Simulation summary

Compound, Space group, Case, Method, Remark, Surface energy [J m⁻²]
KP₃Zn₄ (112̄0) surface, No. 166, 6.0 Å film, r2SCAN, -, 0.61
delafossite AgO₂Sc (112̄0) surface, -, 6.4 Å film, HSE06, -, 0.99
B₂C₂Mg (001) surface, No. 58, 8.3 Å film, PBEsol, -, 2.69
Sc3Ir2Ga4, C2/m, "(110) surface, 7.8 Å film", HSE06, doubtful: it includes the strain energy of another functional's geometry, 1.74
Mg₂Pd₂Sc (0001) surface, No. 164, 11.0 Å film, rev-vdW-DF2, doubtful: it includes the strain energy of another functional's geometry, 0.85
FeRh₂Ti₃ (110) surface, No. 123, 4.1 Å film, r²SCAN+rVV10, -, 2.41
Cu₂Ga₂LaMg (112̄0) surface, No. 164, 8.5 Å film, HSE06, doubtful: it includes the strain energy of another functional's geometry, 1.15
AuGa₃Ge₂La₃ (101̄0) surface, No. 189, 6.3 Å film, N12, doubtful: it includes the strain energy of another functional's geometry, 0.96